Simulation summary

Crystal & Case & Theory & Remark & Zinc-67 quadrupolar coupling C_Q [MHz] \\
\hline
amorphous phase of InGaZnO4 (3 K/ps quench) & Zn atom (bonded to 4 O at 1.85 to 2.08 Å), non-defective cell, melt-quench realization 7 & r2SCAN with semicore states & such values missed their lab check; a learned potential made the glass & -31.8 \\